Computed values

* LuOF (P4₂/mmc): r2SCAN+rVV10 net spin moment 0.0 μB/atom
* Sr₄FeSnO₈ (P4/mmm): r2SCAN meta-GGA formation energy -2.6 eV atom⁻¹